tetragonal RuFe4Zr5 (P4/mmm) was studied in DFT (r2SCAN), where its relative change in magnetic moment per unit volumetric strain, (dM/M)/(dV/V) equals 3.11 and its B equals 139 GPa.

Within DFT (r2SCAN), tetragonal PtRhCo2 (P4/mmm) is found to have a relative change in magnetic moment per unit volumetric strain, (dM/M)/(dV/V) of 0.33 and a B of 226 GPa.